DFT results

Calculations on SnSi₅Ge₅C (Cm, #8) with DFT (PBEsol) yield a ΔH_mix relative to SnSi₅Ge₆ (Cm) and SnSi₅C₆ (Cm) of 91.63 meV atom⁻¹.